Computed values

compound  symmetry  case  functional  a [angstrom]  unit-cell edge length c [angstrom]  average bond length at the dopant site (4 nearest neighbors) [angstrom]  ΔV/V (per-atom volumes) [%]
InAl3N3P  P3m1, no. 156  S substitutional on P (S_P), site fraction 1/4  DFT (r2SCAN)  3.375  11.25  2.314  -0.151